Calculated properties

monoclinic ordered TaPtS0.5Se3.5 (space group No. 6), +0.75% isotropic strain within the (001) plane by DFT (LDA) => density of states within about 0.4 eV of the Fermi energy 0.368 states/eV per atom
monoclinic IrPt4Al7 (space group No. 10), at a pressure of 16 GPa by DFT-PBE => density of states within about 0.4 eV of the Fermi energy 0.310 states/eV per atom
Ge2Si5C5 (space group Cm), at 4.5 GPa by GFN1-xTB (tight binding) => density of states within about 0.4 eV of the Fermi energy 0.153 states/eV per atom
hexagonal ordered W0.25Mo0.75C (space group No. 194), +2.4% isotropic strain within the (0001) plane by SCAN => density of states within about 0.4 eV of the Fermi energy 0.371 states/eV per atom
TiMo2NbO8 (space group Immm), on the lattice of TiV2NbO8 by DFT-PBEsol => density of states within about 0.4 eV of the Fermi energy 0.425 states/eV per atom
Ti2Cr2AlN3 (space group P63mc) by DFT-PBE => density of states within about 0.4 eV of the Fermi energy 0.469 states/eV per atom, spin polarization P close to the Fermi level 14.74 %, largest atomic spin magnetic moment 2.270 μ_B
rhombohedral RbTe2Se6 (space group No. 166), at a pressure of 2 GPa by r2SCAN+D3(BJ) => density of states within about 0.4 eV of the Fermi energy 0.441 states/eV per atom
TaMo3S8 (space group Imm2), +3% biaxial strain in the (010) plane by DFT (LDA) => density of states within about 0.4 eV of the Fermi energy 0.265 states/eV per atom, energy difference ΔE with respect to the unstrained lattice 26.21 meV per atom, average of the two in-plane principal stresses (tension taken as positive) 7.853 GPa
B2 MnZn (space group No. 221) by DFT-PBE => density of states within about 0.4 eV of the Fermi energy 0.607 states/eV per atom, largest atomic spin magnetic moment 3.318 μ_B [measured: Mn0.50Zn0.50 (alloy, β1, CsCl type, Pm-3m): ordered moment = 3.4 μB (for Mn, canted, total Mn moment, neutron diffraction)]
monoclinic Hf2WTiO8 (space group No. 6) by DFT-PBEsol => density of states within about 0.4 eV of the Fermi energy 0.354 states/eV per atom, spin polarization P close to the Fermi level 26.01 %, largest atomic spin magnetic moment 0.354 μ_B
LuCu6Al6 (space group Immm), -0.8% biaxial strain in the (001) plane by DFT-PBE => density of states within about 0.4 eV of the Fermi energy 0.281 states/eV per atom, energy difference ΔE with respect to the unstrained lattice 1.536 meV per atom, average of the two in-plane principal stresses (tension taken as positive) -1.956 GPa
Ti3Cu2Ag (space group Pmmn) by AM05 => density of states within about 0.4 eV of the Fermi energy 0.568 states/eV per atom
trigonal Cu3Se2Te (space group No. 156), +2% isotropic strain within the (0001) plane by DFT-PBE => density of states within about 0.4 eV of the Fermi energy 0.363 states/eV per atom
Ru6Ir (space group P-3m1) by DFT-PBEsol => density of states within about 0.4 eV of the Fermi energy 0.823 states/eV per atom
cubic CuRu2P2I2 (space group No. 216), ε_[111] = -0.5%, uniaxial by RPBE => density of states within about 0.4 eV of the Fermi energy 0.434 states/eV per atom
monoclinic Ge6C5 (space group No. 12) by DFT-PBE => density of states within about 0.4 eV of the Fermi energy 0.254 states/eV per atom